First-principles data

r²SCAN+rVV10 gives TiO2 in the rutile structure with Si occupying 1 of the Ti sites in 8 formula units (stress-free, space group C2/m) (remark: not checked against measurements) a normalised weight w_O at the valence band edge of 0.98, a relative contribution of Ti orbitals to the CB edge of 0.92 and a relative contribution of O orbitals to the CB edge of 0.07. r²SCAN+rVV10 gives SrTiO3 (perovskite, 4 f.u. cell, 1 Zr in place of Ti) ((001) film at +1% biaxial strain, space group P1) (remark: not checked against measurements; for one orientation of the dopants) a normalised weight w_O at the valence band edge of 0.97, a relative contribution of Ti orbitals to the CB edge of 0.87 and a relative contribution of O orbitals to the CB edge of 0.10.